At the DFT-PBEsol level, Sb(Si) (site 4 of 7) in monoclinic SnSi7C6Ge2 (Pm, no. 6) (1-in-14 replacement) shows a density of states within about 0.4 eV of the Fermi energy of 0.154 states/eV per atom.
At the rigid-ion Morse (force field) level, a (0001)-oriented α-quartz GeO2 surface (d_slab = 5.6 Å) shows a surface energy of 2.29 J m⁻².
According to DFT-PBE, N substituting for O in MgO (Fm-3m) (1 in 16) has a total spin magnetic moment of the cell of 1 Bohr magnetons and a largest on-site spin moment of 0.762 Bohr magnetons.
At the BLYP level, Ga(Mn) in monoclinic Ba2MnO3 (C2/c, no. 15) (1-in-4 replacement) (remark: not the ground state) shows a total spin magnetic moment of the cell of 14 Bohr magnetons and a largest on-site spin moment of 4.165 Bohr magnetons.
According to vdW-DF-cx, the (110) surface of HfZrO4 (I41/a) (5.4 Å film) has an E_vac − E_CBM of 2.34 eV.
At the r2SCAN+rVV10 level, Sc(Ga)× in rhombohedral Sc2GaAlN4 (R3m, no. 160) (32-atom cell, μ_i = μ_i(pure element)) (remark: doubtful: it includes the strain energy of another functional's geometry) shows a ΔE_f of -3.91 eV.
According to AM05, tetragonal TaNbSe8 (P422, no. 89) has a calculated band gap E_g of 0.00 eV.
According to HSE06+D3(BJ), a 2D sheet of 6H-CdI2 (P-3m1, no. 164) (2-layer) has a calculated band gap E_g of 3.31 eV. Experimentally, bulk CdI2 (phase not stated) has a band gap of 3.5 eV.
At the DFT-PBE level, Hf substituting for Ti in FeB-type TiSi (Pnma) (12.5% Hf) shows a density of states within about 0.4 eV of the Fermi energy of 0.387 states/eV per atom.
At the MACE-MPA-0 (machine-learned potential) level, Cu(i)× in tetragonal SnPbSeTe (P4/nmm, no. 129) (32-atom cell, μ_i = μ_i(pure element)) (remark: doubtful: it includes the strain energy of another functional's geometry) shows a ΔE_f of 0.76 eV.
According to DFT-PBE, a (110)-oriented orthorhombic TiGeSi surface (F222, no. 22) (d_slab = 6.4 Å) has a density of states within about 0.2 eV of the Fermi energy of 0.516 states/eV per atom.
At the PBE+D3 level, the (10-10) surface of wurtzite InP (P63mc) (7.2 Å film) shows an E_vac − E_CBM of 4.03 eV. Measurements on InP (zinc blende, F-43m) find an electron affinity of 4.38 eV (300 K).
At the DFT-PBEsol level, Ga(Mo)× in A15 Mo3Ga (32-site supercell) shows a density of states within about 0.4 eV of the Fermi energy of 0.517 states/eV per atom.
At the DFT-PBE level, Va(Al)× (site 3 of 3) in rhombohedral Al3BAs4 (R3m, no. 160) (32-site supercell) (remark: doubtful) shows a total spin magnetic moment of the cell of 0.201 Bohr magnetons and a largest on-site spin moment of 0.028 Bohr magnetons.
According to PW91, Bi(Sb)× in trigonal In3SbBi2 (P3m1, no. 156) (24-atom cell, μ_i = μ_i(pure element)) (remark: doubtful: it includes the strain energy of another functional's geometry) has a ΔE_f of 0.34 eV.
According to DFT-PBEsol, a (110)-oriented tetragonal Co2Ag surface (I4/mmm, no. 139) (d_slab = 5.7 Å) has a density of states within about 0.2 eV of the Fermi energy of 0.847 states/eV per atom, a DOS spin polarization near E_F of -64.27 % and a largest on-site spin moment of 1.812 Bohr magnetons.